compound & symmetry & method & lowest optical phonon at the zone centre (negative if imaginary) [cm⁻¹] \\
\hline
CaLa2AgAl3Ge2 & Amm2 & PET-OMat-S (machine-learned potential) & 80.43 \\